Computed values

At the r2SCAN level, Y3Ga5HfO14 [P321] shows a B_0 of 146 GPa.

At the r2SCAN level, intermetallic SrSn4 [Cmcm] shows a B_0 of 45 GPa.

According to r2SCAN, VMnAs2 [Pnnm] has a B_0 of 80 GPa.

At the r2SCAN level, intermetallic CaMgAgSn2 [I-4m2] shows a B_0 of 51 GPa.